First-principles data

We ran r2SCAN-D4//ωB97X-D3(BJ) on the gas-phase EI fragmentation IrHF + e⁻ → [IrF]⁺ + H + 2e⁻ (remark: not checked against measurements; a ground state's spin is unsure) and found that its thermodynamic energy threshold E_thr at 0 K is 12.36 eV.
When interstitial H next to interstitial H in HfO2 (space group Pca21) (in its lowest form at each charge) is calculated with DFT-HSE06 (remark: the pair may not be bound; not checked against measurements), the V_rel (q = +2, EF = VBM) is 4.0 Å³, the ΔV_rel (q = +2, EF = EC) is 6.8 Å³, the linear strain dependence of the formation energy under in-plane biaxial tension on (001), defect charge +2, Fermi level pinned at the valence band edge is -68 meV/% and the strain coefficient of the formation energy for uniaxial stress along [100], tension positive, charge state q = +2, EF = VBM is -70 meV/%.
When the gas-phase dissociation CuCp(PF3)⁺ → Cu(PF3) + Cp⁺ is calculated with ωB97M-V//ωB97X-D3(BJ) (remark: not checked against measurements), the ΔE_diss(0 K) is 4.36 eV.
We ran rev-vdW-DF2//r2SCAN+rVV10 on the reaction SiH2Cl2(g) → SiHCl2* + H* (dissociative adsorption) at two bonded surface atoms (bare Ge and bare Ge) on otherwise H-saturated Ge(110) (1.36 nm² slab cell) (remark: r2SCAN+rVV10 missed its lab check on barriers) and found that its Ea (relative to the adsorbed state) is 0.89 eV, its transition-state energy relative to the separated reactants is 0.55 eV, its reverse barrier height Eb,rev is 1.87 eV and its energetic span δE, max(Ej − Ei) with state j after state i is 0.89 eV.
We ran PBEsol on HSE06 geometries on gallium on the hafnium site (Ga(Hf)) in ordered Hf₀.₅Zr₀.₅O₂ (space group Pc) (polar orthorhombic phase, Hf and Zr in alternate (001) planes, charge 0, spin 1/2, about C1 symmetry, nucleus: O with 2 Hf at 2.02 to 2.23 Å and 1 Zr at 2.17 Å, 2.61 Å from the atom with the most spin) (remark: a lower, rearranged state exists) and found that its a_iso(¹⁷O) is -9.42 MHz, its ¹⁷O dipolar hyperfine coupling T (A∥ = a_iso + 2T) is -18.9 MHz, its ¹⁷O CQ is 1.74 MHz and its Voronoi spin population of the atom is 0.120 electrons.
When Sc3OsC4 (space group Immm) (r2SCAN structure, axes a < b < c) is calculated with DFT-r2SCAN, the average Fermi velocity is 4.61 ×10⁵ m/s.
We ran RPBE//rev-vdW-DF2 on COH(ads) → CO(ads) + H(ads) on Ni-terminated δ-Ni₂Si(100) (axes b < a < c) and found that its reaction barrier measured from the adsorbed reactant is 0.53 eV.
When the ionizing electron–Ta(NH₂) collision yielding NH₂⁺ + Ta + 2e in the gas phase is calculated with PBE0-D3(BJ)//ωB97X-D3(BJ) (remark: not checked against measurements; an atom's spin-orbit lowering may be too small), the thermodynamic energy threshold E_thr at 0 K is 15.08 eV.